Simulation summary

Formula & Symmetry & Method & Result \\
\hline
K$_{4}$AgTe$_{3}$ & I4/mcm, no. 140 & r²SCAN+rVV10 & density 4.14 g/cm³; energy above competing phases -8 meV/atom; cohesive energy 2.80 eV/atom; states at Fermi level 0.28 per eV per atom \\
LaSe$_{2}$ & P4/nmm, no. 129 & vdW-DF-cx & density 6.57 g/cm³; energy above competing phases 16 meV/atom; states at Fermi level 0.17 per eV per atom \\